Simulation summary

BaCoIrAs2 (F222); r²SCAN; theoretical density 8.741 g/cm^3; ⟨d_NN⟩ 2.595 Å; mean Ir–neighbor distance (4 nearest neighbors) 2.397 Å; mean Co–neighbor distance (4 nearest neighbors) 2.397 Å
Sn2S3Se (#164); r²SCAN+D3(BJ); theoretical density 4.783 g/cm^3; ⟨d_NN⟩ 2.596 Å; unit cell dimension a 7.398 Å; lattice parameter c 6.043 Å; ⟨d⟩ from the Sn site to its 6 NNs 2.605 Å
SrAgP (P-6m2); r²SCAN; theoretical density 5.307 g/cm^3; ⟨d_NN⟩ 2.783 Å; unit cell dimension a 4.364 Å; lattice parameter c 4.296 Å; ⟨d⟩ from the Ag site to its 3 NNs 2.519 Å
MoTaCN (#25); r²SCAN; theoretical density 11.88 g/cm^3; ⟨d_NN⟩ 2.206 Å; unit cell dimension a 2.845 Å; b-axis lattice constant 2.938 Å; lattice parameter c 5.068 Å; ⟨d⟩ from the Mo site to its 6 NNs 2.214 Å
Al3IrMg2 (#194); r²SCAN; theoretical density 5.358 g/cm^3; ⟨d_NN⟩ 2.721 Å; unit cell dimension a 5.225 Å; lattice parameter c 8.436 Å; ⟨d⟩ from the Ir site to its 6 NNs 2.583 Å
ZrZnAg (P4/nmm); r²SCAN; theoretical density 8.069 g/cm^3; ⟨d_NN⟩ 2.773 Å; unit cell dimension a 3.135 Å; lattice parameter c 11.07 Å; ⟨d⟩ from the Zn site to its 14 NNs 3.049 Å
Gd5YAg4Al2 (I4/mmm); PBEsol; theoretical density 8.079 g/cm^3; ⟨d_NN⟩ 3.111 Å; unit cell dimension a 5.082 Å; lattice parameter c 21.66 Å; mean Y–neighbor distance (8 nearest neighbors) 3.125 Å; mean Gd–neighbor distance (8 nearest neighbors) 3.115 Å
In3As2Sb (Pmn21); r²SCAN; theoretical density 5.564 g/cm^3; ⟨d_NN⟩ 2.673 Å; unit cell dimension a 4.424 Å; b-axis lattice constant 13.32 Å; lattice parameter c 6.240 Å; ⟨d⟩ from the In site to its 4 NNs 2.713 Å